First-principles data

r2SCAN predicts that Ca2Pd4AuGa3 (P-4m2) has an average Bader volume of Ca of 13.8 Å^3, an average Bader volume of Pd of 22.2 Å^3, an average Bader volume of Au of 23.1 Å^3 and an average Bader volume of Ga of 16.6 Å^3.